At the r²SCAN with independent particles and HSE06's gap, where absorption reaches 1 per μm level, β-K2SO4-type barium orthosilicate (gap: HSE06, wavelength: 589, thickness: 500) shows an absorption onset (α = 1 μm⁻¹) of 6.72 eV.

At the r²SCAN with independent particles and HSE06's gap, where absorption reaches 1 per μm level, chalcopyrite LiGaTe2 [I-42d] (gap: HSE06, wavelength: 589, thickness: 500) (remark: by direct transitions alone, 0.15 eV above the indirect gap) shows an absorption onset (α = 1 μm⁻¹) of 2.68 eV.

According to an independent-particle absorption spectrum (r²SCAN, shifted to G0W0's gap), Si$_2$BP [P222$_1$] (remark: 0.53 eV above the gap) has an absorption onset (α = 1 μm⁻¹) of 1.20 eV.

According to r²SCAN with independent particles and HSE06's gap, where absorption reaches 1 per μm, BaSi$_6$ON$_8$ [Imm2] (gap: HSE06, wavelength: 589, thickness: 500) (remark: by direct transitions alone, 0.29 eV above the indirect gap) has an absorption onset (α = 1 μm⁻¹) of 5.94 eV.